DLPNO-CCSD(T)/CBS//B3LYP-D4 plus ωB97M-V/SMD solvation predicts that the aqueous cleavage of the W-O bond of WO2(OH)-OWO2OH (a cluster model of WO3) by HF (3 further explicit waters, etchant at 1 mol/L, a path on which the metal first binds the new group) (remark: this method missed its lab check; includes the metal's uptake of water; the metal may hold too few waters; forms with a further bridge, which can be much lower, were left out) has a complexation free energy at 25 °C (reactant complex minus separated reactants) of 0.8 kJ mol⁻¹, a Gibbs free energy change from the separated reactants to the bond-intact intermediate bearing a new non-water ligand on the metal center at 25 °C of -46.1 kJ mol⁻¹, a ΔG$_{TS2}$ relative to the free reactants (W-O breaking, T = 25 °C) of 13.1 kJ mol⁻¹ and a G(product complex) − G(separated reactants) at 25 °C of 7.7 kJ mol⁻¹.
ωB97M-V/C-PCM//B3LYP-D4 gives the acidic hydrolysis of the SiC or SiCO cluster model SiF$_{3}$-CH(SiH$_{3}$)$_{2}$ at its Si–C bond by H$_{3}$O⁺ in the aqueous phase (plus 3 explicit H2O, etchant conc. 1 M, proceeding associatively) (remark: this method missed its lab check; probably too high, as the hydronium must stay beside the bond) a complexation free energy at 25 °C (reactant complex minus separated reactants) of 46.1 kJ mol⁻¹, a relative Gibbs free energy of TS1 (Si-O bond forming and 2 H transfers, 25 °C, separated reactants set to zero) of 110.4 kJ mol⁻¹, a Gibbs free energy change for forming the intermediate adduct from the separated reactants at 25 °C of 101.9 kJ mol⁻¹, a Gibbs energy of the second transition state relative to the separated reactants (Si-O forms, Si-C breaks and H transfer, 25 °C) of 197.4 kJ/mol and a G(product complex) − G(separated reactants) at 25 °C of -4.9 kJ mol⁻¹.
LC-ωPBE-D3(BJ)/SMD//B3LYP-D4 gives Ga-As bond oxidation in an aqueous medium with H$_{2}$O$_{2}$ as the oxidizing agent (GaAs represented by a Ga(OH)$_{2}$(H$_{2}$O)-AsH$_{2}$ cluster) (1 M etchant solution, multistep oxidation mechanism, no additional H₂O modeled explicitly) (remark: this method missed its lab check; includes the metal's uptake of water; the metal may hold too few waters) a complexation free energy at 25 °C (reactant complex minus separated reactants) of 19.2 kJ mol⁻¹, a Gibbs energy of the first transition state relative to the separated reactants (Ga-O forms, Ga-O breaks and H transfer, 25 °C) of 70.7 kJ/mol, a Gibbs free energy change from the separated reactants to the bond-intact intermediate bearing a new non-water ligand on the metal center at 25 °C of 19.0 kJ mol⁻¹, a Gibbs energy of the second transition state relative to the separated reactants (Ga-O forms, As-O forms, Ga-As breaks, O-O breaks and 2 H transfers, 25 °C) of 145.8 kJ/mol and a G(product complex) − G(separated reactants) at 25 °C of -304.7 kJ mol⁻¹.
r2SCAN-D4/SMD//B3LYP-D4 predicts that the wet-etch step in which HF and H$_{3}$O⁺ in water jointly break the Ga-O bond of the Ga$_{2}$O$_{3}$ cluster model GaF$_{2}$(H$_{2}$O)-OGa(OH)$_{2}$(H$_{2}$O) (via initial addition of the incoming ligand to the metal, 1 M etchant as a preformed complex, 3 added explicit waters) (remark: this method missed its lab check; includes the metal's uptake of water; the metal may hold too few waters; forms with a further bridge, which can be much lower, were left out) has a complexation free energy at 25 °C (reactant complex minus separated reactants) of -38.5 kJ mol⁻¹, a Gibbs free energy of the first transition state (Ga-F bond formation and H transfer) relative to the separated reactants at 25 °C of -10.6 kJ mol⁻¹, a Gibbs free energy change from the separated reactants to the bond-intact intermediate bearing a new non-water ligand on the metal center at 25 °C of -63.5 kJ mol⁻¹, a ΔG$_{TS2}$ relative to the free reactants (Ga-O breaking, T = 25 °C) of -22.3 kJ mol⁻¹ and a G(product complex) − G(separated reactants) at 25 °C of -40.7 kJ mol⁻¹.
DLPNO-CCSD(T)/CBS//B3LYP-D4 plus ωB97M-V/SMD solvation predicts that HF-induced Si–H bond breaking in the silicon model cluster Si(SiH$_{3}$)$_{3}$–H in water (1 M etchant, +3 explicit H2O, direct reaction, no adduct formed) (remark: this method missed its lab check) has a complexation free energy at 25 °C (reactant complex minus separated reactants) of 34.6 kJ mol⁻¹, an activation free energy ΔG‡ for Si–H scission with Si–F bond formation and 4 H transfers at 25 °C (referenced to infinitely separated reactants) of 124.8 kJ mol⁻¹ and a G(product complex) − G(separated reactants) at 25 °C of -16.7 kJ mol⁻¹.
ωB97M-V/SMD//B3LYP-D4 predicts that the Si-Si cleavage step of a-Si etching by aqueous HF$_{2}$⁻ (modeled at SiH$_{2}$-SiH$_{2}$ in the ring cluster SiH$_{2}$(SiH$_{2}$)$_{3}$) (plus 3 explicit H2O, etchant conc. 1 M, proceeding associatively) (remark: this method missed its lab check) has a complexation free energy at 25 °C (reactant complex minus separated reactants) of 21.4 kJ mol⁻¹, a free energy of the Si–F bond-forming transition state TS1 relative to the isolated reactants at 25 °C of 55.3 kJ mol⁻¹, a relative Gibbs energy of intermediate 1 (adduct, 25 °C, separated reactants = 0) of 46.1 kJ mol⁻¹, a relative Gibbs energy of TS2 (Si-Si cleavage, 25 °C, separated reactants = 0) of 55.3 kJ mol⁻¹, a free energy of intermediate 2, with the bond cleaved and a new group on the centre, relative to the isolated reactants at 25 °C of 37.8 kJ mol⁻¹ and a G(product complex) − G(separated reactants) at 25 °C of -118.5 kJ mol⁻¹.
r2SCAN-D4/SMD//B3LYP-D4 gives HF$_{2}$⁻ attack on a Ge(SiH$_{3}$)$_{2}$(OH)-SiH$_{3}$ cluster representing SiGe with Ge–Si bond rupture in aqueous medium (1 M etchant, +3 explicit H2O, direct reaction, no adduct formed) (remark: this method missed its lab check) a complexation free energy at 25 °C (reactant complex minus separated reactants) of 15.0 kJ mol⁻¹ and a G(product complex) − G(separated reactants) at 25 °C of 0.1 kJ mol⁻¹.
ωB97M-V/SMD//B3LYP-D4 predicts that Si-Ge bond breaking by H2O in the water-solvated SiH(GeH$_{3}$)F-GeH$_{3}$ cluster model of SiGe (associative pathway in pure water, 3 extra explicit H2O) (remark: this method missed its lab check) has a complexation free energy at 25 °C (reactant complex minus separated reactants) of 20.9 kJ mol⁻¹, a relative Gibbs energy of intermediate 1 (adduct, 25 °C, separated reactants = 0) of 69.5 kJ mol⁻¹, a ΔG$_{TS2}$ relative to the free reactants (Si-Ge breaking, T = 25 °C) of 72.0 kJ mol⁻¹, a free energy of intermediate 2, with the bond cleaved and a new group on the centre, relative to the isolated reactants at 25 °C of 67.4 kJ mol⁻¹ and a G(product complex) − G(separated reactants) at 25 °C of -73.0 kJ mol⁻¹.
ωB97M-V/C-PCM//B3LYP-D4 predicts that the oxidation of the Si–Ge bond in Si(OSiH$_{3}$)$_{2}$(GeH$_{3}$)-GeH$_{3}$ (a cluster model of native-oxide-covered SiGe) by aqueous peracetic acid (stepwise oxidative pathway, 1 M etchant, 3 added explicit waters) (remark: this method missed its lab check) has a complexation free energy at 25 °C (reactant complex minus separated reactants) of 34.2 kJ mol⁻¹, a Gibbs free energy change for forming the intermediate adduct from the separated reactants at 25 °C of 83.5 kJ mol⁻¹, a Gibbs energy of the second transition state relative to the separated reactants (Ge-O forms, Si-Ge breaks, O-O breaks and 2 H transfers, 25 °C) of 95.6 kJ/mol and a G(product complex) − G(separated reactants) at 25 °C of -440.8 kJ mol⁻¹.
r2SCAN-D4/SMD//B3LYP-D4 gives Ga-As bond breaking by H2O in the water-solvated Ga(OH)$_{2}$(H$_{2}$O)-AsH$_{2}$ cluster model of GaAs (hydrolyzed in pure water, 2 more waters included explicitly) (remark: this method missed its lab check; includes the metal's uptake of water; the metal may hold too few waters) a complexation free energy at 25 °C (reactant complex minus separated reactants) of -12.0 kJ mol⁻¹, a Gibbs free energy of the first transition state (H transfer) relative to the separated reactants at 25 °C of 54.5 kJ mol⁻¹, a ΔG(separated reactants → intermediate) at 25 °C (bond intact, no new groups on the metal other than aqua ligands) of 24.9 kJ mol⁻¹ and a G(product complex) − G(separated reactants) at 25 °C of 2.8 kJ mol⁻¹.
ωB97M-V/SMD//B3LYP-D4 predicts that the aqueous cleavage of the Si-O bond of Si(OH)3-OPO(OH)2 (a cluster model of phosphosilicate glass) by OH⁻ (3 further explicit waters, etchant at 1 mol/L, associative path) (remark: this method missed its lab check) has a complexation free energy at 25 °C (reactant complex minus separated reactants) of -94.9 kJ mol⁻¹, a Gibbs free energy of the first transition state (Si-O bond formation and H transfer) relative to the separated reactants at 25 °C of -45.3 kJ mol⁻¹, a Gibbs free energy change for forming the intermediate adduct from the separated reactants at 25 °C of -56.0 kJ mol⁻¹, a ΔG$_{TS2}$ relative to the free reactants (Si-O breaking, T = 25 °C) of -53.6 kJ mol⁻¹ and a G(product complex) − G(separated reactants) at 25 °C of -86.2 kJ mol⁻¹.
ωB97M-V/SMD//B3LYP-D4 predicts that the aqueous cleavage of the Si-O bond of SiH2(OSiH3)-OSiH3 (a cluster model of hydrogen silsesquioxane) by water (helped by H3PO4) (plus 3 explicit H2O, etchant conc. 1 M, proceeding associatively) (remark: this method missed its lab check) has a complexation free energy at 25 °C (reactant complex minus separated reactants) of 34.4 kJ mol⁻¹, a relative Gibbs free energy of TS1 (Si-O bond forming and 3 H transfers, 25 °C, separated reactants set to zero) of 81.5 kJ mol⁻¹, a Gibbs free energy change for forming the intermediate adduct from the separated reactants at 25 °C of 76.1 kJ mol⁻¹ and a G(product complex) − G(separated reactants) at 25 °C of 37.4 kJ mol⁻¹.
ωB97M-V/SMD//B3LYP-D4 predicts that the aqueous oxidation of the Si-Si bond of SiH2(OH)-Si(SiH3)2GeH3 (a cluster model of SiGe) by peracetic acid (3 further explicit waters, etchant at 1 mol/L, multistep oxidation) (remark: this method missed its lab check) has a complexation free energy at 25 °C (reactant complex minus separated reactants) of 18.9 kJ mol⁻¹, a Gibbs free energy of the first transition state (Si-O bond formation and H transfer) relative to the separated reactants at 25 °C of 78.2 kJ mol⁻¹, a Gibbs free energy change for forming the intermediate adduct from the separated reactants at 25 °C of 67.3 kJ mol⁻¹, a Gibbs free energy of TS2 (Si–O bond formation, Si–Si and O–O bond cleavage) relative to the separated reactants at 25 °C of 79.4 kJ mol⁻¹ and a G(product complex) − G(separated reactants) at 25 °C of -487.7 kJ mol⁻¹.
PBE0-D3(BJ)/SMD//B3LYP-D4 gives the aqueous oxidation of the Ge-Si bond of GeH2(SiH3)-SiH3 (a cluster model of SiGe) by ClO⁻ (3 further explicit waters, etchant at 1 mol/L, one-step oxidation) (remark: this method missed its lab check) a complexation free energy at 25 °C (reactant complex minus separated reactants) of 32.9 kJ mol⁻¹, a Gibbs energy of the transition state relative to the separated reactants (Ge-O forms, Si-O forms, Ge-Si breaks and O-Cl breaks, 25 °C) of 50.1 kJ/mol and a G(product complex) − G(separated reactants) at 25 °C of -355.0 kJ mol⁻¹.
r2SCAN-D4/SMD//B3LYP-D4 predicts that the aqueous cleavage of the Si-O bond of Si(OH)3-OSi(OH)3 (a cluster model of SiO2) by water (helped by NH4⁺) (plus 3 explicit H2O, etchant conc. 1 M, proceeding associatively) (remark: this method missed its lab check) has a complexation free energy at 25 °C (reactant complex minus separated reactants) of -1.4 kJ mol⁻¹, a relative Gibbs energy of intermediate 1 (adduct, 25 °C, separated reactants = 0) of 52.8 kJ mol⁻¹, a ΔG of the second intermediate vs. separated reactants (adduct, 25 °C) of 66.6 kJ mol⁻¹, a free energy of the third activated complex (H transfer) relative to the sum of the individual reactant free energies at 25 °C of 68.8 kJ mol⁻¹, a Gibbs free energy of the third intermediate (adduct) relative to the separated reactants at 25 °C of 69.6 kJ mol⁻¹ and a fourth transition-state free energy with respect to infinitely separated reactants (silicon–oxygen bond cleavage, 25 °C) of 70.7 kJ mol⁻¹.
ωB97M-V/SMD//B3LYP-D4 gives Ge–Si bond oxidation by peracetic acid in water (Ge(SiH$_{3}$)(OH)$_{2}$–SiH$_{3}$ cluster model of SiGe) (stepwise oxidative pathway, 1 M etchant, 3 added explicit waters) (remark: this method missed its lab check) a complexation free energy at 25 °C (reactant complex minus separated reactants) of 17.6 kJ mol⁻¹, a relative Gibbs free energy of TS1 (Ge-O bond forming and 3 H transfers, 25 °C, separated reactants set to zero) of 68.6 kJ mol⁻¹, a relative Gibbs energy of intermediate 1 (adduct, 25 °C, separated reactants = 0) of 24.4 kJ mol⁻¹, a Gibbs energy of the second transition state relative to the separated reactants (Si-O forms and Ge-O breaks, 25 °C) of 74.3 kJ/mol, a Gibbs energy of the second intermediate relative to the separated reactants (with the bond whole, 25 °C) of 60.4 kJ/mol and a Gibbs energy of the third transition state relative to the separated reactants (Ge-O forms, Ge-Si breaks, O-O breaks and 2 H transfers, 25 °C) of 70.3 kJ/mol.
PBE0-D3(BJ)/SMD//B3LYP-D4 gives the aqueous cleavage of the Si-Ge bond of SiH2(OH)-Ge(SiH3)3 (a cluster model of SiGe) by OH⁻ (3 further explicit waters, etchant at 1 mol/L, direct path with no adduct) (remark: this method missed its lab check) a complexation free energy at 25 °C (reactant complex minus separated reactants) of -17.4 kJ mol⁻¹, a Gibbs free energy of the first transition state (Si–O formation, Si–Ge cleavage and H transfer) relative to the separated reactants at 25 °C of 46.4 kJ mol⁻¹, a free energy at 25 °C of the bond-cleaved intermediate with a new group on the centre, relative to the isolated reactants of -54.4 kJ mol⁻¹, a Gibbs free energy change from the isolated reactants to the second transition state (hydrogen transfer) at 25 °C of -21.4 kJ mol⁻¹ and a G(product complex) − G(separated reactants) at 25 °C of -61.2 kJ mol⁻¹.
r2SCAN-D4/SMD//B3LYP-D4 predicts that the aqueous cleavage of the In-O bond of [In(OH)3-OSi(OH)3]⁻ (a cluster model of a silicate of In) by H2O2 (keeping its O-O bond) (3 additional explicit water molecules, 1 M etchant, pathway in which the metal first binds the incoming group) (remark: this method missed its lab check; includes the metal's uptake of water; the metal may hold too few waters; forms with a further bridge, which can be much lower, were left out) has a complexation free energy at 25 °C (reactant complex minus separated reactants) of -19.0 kJ mol⁻¹, a free energy of the In–O bond-forming transition state TS1 relative to the isolated reactants at 25 °C of -8.0 kJ mol⁻¹, a free energy of intermediate 1 (bond not yet cleaved, new ligand other than water bound to the metal) at 25 °C with respect to the separated reactants of -14.2 kJ mol⁻¹, a Gibbs free energy of TS2 (2 H transfers) relative to the separated reactants at 25 °C of 1.9 kJ mol⁻¹, a free energy of intermediate 2, with the bond unbroken and a new non-aqua ligand on the metal centre, relative to the isolated reactants at 25 °C of 3.8 kJ mol⁻¹ and a ΔG‡ for In-O bond cleavage via TS3 measured from the separated reactants at 25 °C of 12.4 kJ mol⁻¹.
PBE0-D3(BJ)/SMD//B3LYP-D4 gives Si-Si bond cleavage in SiH(OH)$_{2}$-SiH$_{3}$ (a cluster model of silicon) by HF in aqueous solution (plus 3 explicit H2O, etchant conc. 1 M, proceeding associatively) (remark: this method missed its lab check) a complexation free energy at 25 °C (reactant complex minus separated reactants) of 16.5 kJ mol⁻¹, a Gibbs free energy of the first transition state (Si-F bond formation and H transfer) relative to the separated reactants at 25 °C of 51.6 kJ mol⁻¹, a Gibbs free energy change for forming the intermediate adduct from the separated reactants at 25 °C of 44.6 kJ mol⁻¹, a second transition-state free energy at 25 °C for silicon–silicon bond cleavage with 3 hydrogen transfers, referenced to infinitely separated reactants of 69.9 kJ mol⁻¹ and a G(product complex) − G(separated reactants) at 25 °C of -99.0 kJ mol⁻¹.
LC-ωPBE-D3(BJ)/SMD//B3LYP-D4 gives H$_{2}$SO$_{4}$-facilitated water attack on cluster-modeled SiO$_{2}$ (Si(OH)$_{3}$-OSiH$_{3}$) with Si-O bond rupture in an aqueous medium (1 M pre-complexed etchant, +3 explicit H2O, associative route) (remark: this method missed its lab check) a complexation free energy at 25 °C (reactant complex minus separated reactants) of 18.7 kJ mol⁻¹, a Gibbs free energy of the first transition state (Si-O bond formation and H transfer) relative to the separated reactants at 25 °C of 66.6 kJ mol⁻¹, a relative Gibbs energy of intermediate 1 (adduct, 25 °C, separated reactants = 0) of 60.4 kJ mol⁻¹, a ΔG of the second intermediate vs. separated reactants (adduct, 25 °C) of 73.1 kJ mol⁻¹ and a G(product complex) − G(separated reactants) at 25 °C of 36.4 kJ mol⁻¹.
ωB97M-V/SMD//B3LYP-D4 gives the reaction [Al(OH)$_{3}$–OSi(OH)$_{3}$]⁻(aq) + H$_{3}$PO$_{4}$(aq) (Al–O cleavage, Al silicate cluster model) (3 additional explicit water molecules, 1 M etchant, pathway in which the metal first binds the incoming group) (remark: this method missed its lab check; includes the metal's uptake of water; the metal may hold too few waters; forms with a further bridge, which can be much lower, were left out) a complexation free energy at 25 °C (reactant complex minus separated reactants) of -9.7 kJ mol⁻¹, a free energy of the Al–O bond-forming transition state TS1 relative to the isolated reactants at 25 °C of 8.8 kJ mol⁻¹, a free energy of intermediate 1 (bond not yet cleaved, new ligand other than water bound to the metal) at 25 °C with respect to the separated reactants of -44.2 kJ mol⁻¹, a Gibbs free energy of TS2 (2 H transfers) relative to the separated reactants at 25 °C of -0.1 kJ mol⁻¹, a free energy of intermediate 2, with the bond unbroken and a new non-aqua ligand on the metal centre, relative to the isolated reactants at 25 °C of -10.6 kJ mol⁻¹ and a ΔG‡ for Al-O bond cleavage via TS3 measured from the separated reactants at 25 °C of -1.6 kJ mol⁻¹.
PBE0-D3(BJ)/SMD//B3LYP-D4 predicts that the wet chemical oxidation of the Ge-Si bond in SiGe (cluster model GeH$_{2}$(OH)-SiH$_{3}$) by HO$_{2}$⁻ in water (stepwise oxidative pathway, 1 M etchant, 3 added explicit waters) (remark: this method missed its lab check) has a complexation free energy at 25 °C (reactant complex minus separated reactants) of 6.6 kJ mol⁻¹, a Gibbs free energy of the first transition state (Si-O bond formation and H transfer) relative to the separated reactants at 25 °C of 25.8 kJ mol⁻¹, a ΔG (separated reactants → intermediate, bond uncleaved, T = 25 °C) of 10.7 kJ mol⁻¹, a Gibbs energy of the second transition state relative to the separated reactants (Ge-O forms, Ge-Si breaks and O-O breaks, 25 °C) of 28.7 kJ/mol and a G(product complex) − G(separated reactants) at 25 °C of -437.1 kJ mol⁻¹.
PBE0-D3(BJ)/SMD//B3LYP-D4 gives the aqueous oxidation of the Si-Si bond of SiF3-SiH3 (a cluster model of silicon) by HO2⁻ (3 further explicit waters, etchant at 1 mol/L, multistep oxidation) (remark: this method missed its lab check) a complexation free energy at 25 °C (reactant complex minus separated reactants) of 22.1 kJ mol⁻¹, a relative Gibbs energy of intermediate 1 (adduct, 25 °C, separated reactants = 0) of 11.1 kJ mol⁻¹, a ΔG of the second intermediate vs. separated reactants (adduct, 25 °C) of -60.2 kJ mol⁻¹, a free-energy change from the separated reactants to the third transition state at 25 °C (formation of the Si-O bond and transfer of 3 H) of 2.4 kJ mol⁻¹, a Gibbs free energy of the third intermediate (adduct) relative to the separated reactants at 25 °C of -26.1 kJ mol⁻¹ and a Gibbs free energy of the fourth intermediate (adduct) relative to the separated reactants at 25 °C of -51.7 kJ mol⁻¹.
DLPNO-CCSD(T)/CBS//B3LYP-D4 plus ωB97M-V/SMD solvation predicts that Ge-Si bond breaking by H2O in the water-solvated GeH$_{2}$(SiH$_{3}$)-SiH$_{3}$ cluster model of SiGe (neat H₂O, direct path not via an adduct, 3 added explicit H₂O) (remark: this method missed its lab check) has a complexation free energy at 25 °C (reactant complex minus separated reactants) of 23.4 kJ mol⁻¹, a free energy of activation for step 1 (Ge-Si bond rupture with Ge-O bond formation) relative to the separate reactants at 25 °C of 211.4 kJ mol⁻¹, a free energy at 25 °C of the bond-cleaved intermediate with a new group on the centre, relative to the isolated reactants of 204.2 kJ mol⁻¹ and a G(product complex) − G(separated reactants) at 25 °C of 35.1 kJ mol⁻¹.